DFT results

Compound	System	Method	Remark	Result
a free-standing (001) film of 6 cation layers cut from polar orthorhombic (Pca21) Hf0.5Zr0.5O2	polar axis c, Hf and Zr in alternate planes, 1×2 cell, with 2 × (OH⁻ added on the positive face and H⁺ added on the negative face), doped with 1 Zn for Hf and 1 O vacancy per 53 Å² cell, dopants in the middle layers	PBEsol on r2SCAN+rVV10 geometries	not checked against measurements; the doped film is only metastable; includes a rearrangement of a face; sensitive to the arrangement of H; its sign can depend on which middle layer the dopants took	vacuum-level step change ΔΔE_vac (doped minus undoped, positive minus negative side of the polarisation) -0.34 eV
a free-standing (101) film of 6 cation layers cut from tetragonal (P42/nmc) Hf0.5Zr0.5O2	indexed on a 3.6 × 3.6 × 5.2 Å cell, Hf and Zr in alternate planes, with 2 H2O taken up on each face, doped with 2 Gd for Hf and 1 O vacancy per 45 Å² cell, dopants in the second cation layer at the face with the higher vacuum level before doping	PBEsol on r2SCAN+rVV10 geometries	not checked against measurements; includes a lasting rearrangement of the host; includes a move of the O vacancy to the surface; sensitive to the arrangement of H	vacuum-level offset relative to its undoped value (high-E_vac face minus low-E_vac face, labelled prior to doping) -1.56 eV
free-standing HfO2 slab (parent phase: monoclinic P21/c, orientation: (-111), cation layers: 6)	with 2 H2O taken up on each face, doped with 2 N for O and 1 O vacancy per 44 Å² cell, dopants in the second cation layer	LDA on r2SCAN+rVV10 geometries	not checked against measurements; sensitive to the arrangement of H	change in vacuum-level discontinuity on dopant incorporation (surface near the dopants minus remote surface) 0.28 eV
free-standing (101) slab of tetragonal (P42/nmc) Hf0.5Zr0.5O2 with 6 cation layers	indexed on a 3.6 × 3.6 × 5.2 Å cell, Hf and Zr in alternate planes, with 2 H2O taken up on each face, doped with 1 Si for Hf per 45 Å² cell, dopants in the middle layers	PBEsol on r2SCAN+rVV10 geometries	not checked against measurements; sensitive to the arrangement of H; its sign can depend on which middle layer the dopants took	vacuum-level offset relative to its undoped value (high-E_vac face minus low-E_vac face, labelled prior to doping) -0.07 eV
a free-standing (111) film of 6 cation layers cut from polar orthorhombic (Pca21) ZrO2	polar axis c, with 1 × (OH⁻ added on the positive face and H⁺ added on the negative face), doped with 2 Al for Zr and 1 O vacancy per 46 Å² cell, dopants in the outermost cation layer at the polarization's positive face	r2SCAN on r2SCAN+rVV10 geometries	not checked against measurements; includes a lasting rearrangement of the host; sensitive to the arrangement of H	vacuum-level step change ΔΔE_vac (doped minus undoped, positive minus negative side of the polarisation) 0.76 eV
a free-standing (-111) film of 6 cation layers cut from monoclinic (P21/c) ZrO2	with 2 H2O taken up on each face, doped with 1 Si for Zr per 44 Å² cell, dopants in the outermost cation layer	r2SCAN on r2SCAN+rVV10 geometries	not checked against measurements; includes a lasting rearrangement of the host; sensitive to the arrangement of H	change in vacuum-level discontinuity on dopant incorporation (surface near the dopants minus remote surface) 0.76 eV
a free-standing (101) film of 6 cation layers cut from tetragonal (P42/nmc) Hf0.5Zr0.5O2	indexed on a 3.6 × 3.6 × 5.2 Å cell, Hf and Zr in alternate planes, with 2 H2O taken up on each face, doped with 1 La for Hf and 1 interstitial H per 45 Å² cell, dopants in the outermost cation layer at the face with the higher vacuum level before doping	PBEsol on r2SCAN+rVV10 geometries	not checked against measurements; sensitive to the arrangement of H	vacuum-level offset relative to its undoped value (high-E_vac face minus low-E_vac face, labelled prior to doping) -0.82 eV
vacuum-separated HfO2 (111) slab containing 6 cation planes and constructed from the non-centrosymmetric orthorhombic structure (space group Pca2_1)	polar axis c, with 1 × (OH⁻ added on the positive face and H⁺ added on the negative face), doped with 1 Al for Hf and 1 interstitial H per 45 Å² cell, dopants in the middle layers	r2SCAN+rVV10	not checked against measurements; sensitive to the arrangement of H; its sign can depend on which middle layer the dopants took	vacuum-level step change ΔΔE_vac (doped minus undoped, positive minus negative side of the polarisation) -0.23 eV
vacuum-separated ZrO2 (001) slab containing 6 cation planes and constructed from the non-centrosymmetric orthorhombic structure (space group Pca2_1)	polar axis c, 1×2 cell, with 2 × (OH⁻ added on the positive face and H⁺ added on the negative face), doped with 1 Ta for Zr and 1 N for O per 53 Å² cell, dopants in the outermost cation layer at the polarization's positive face	r2SCAN+rVV10	not checked against measurements; includes a lasting rearrangement of the host; sensitive to the arrangement of H	vacuum-level step change ΔΔE_vac (doped minus undoped, positive minus negative side of the polarisation) -0.12 eV
free-standing ZrO2 slab (parent phase: monoclinic P21/c, orientation: (-111), cation layers: 6)	with 2 H2O taken up on each face, doped with 2 N for O and 1 O vacancy per 44 Å² cell, dopants in the second cation layer	PBEsol on r2SCAN+rVV10 geometries	not checked against measurements; sensitive to the arrangement of H	change in vacuum-level discontinuity on dopant incorporation (surface near the dopants minus remote surface) 0.21 eV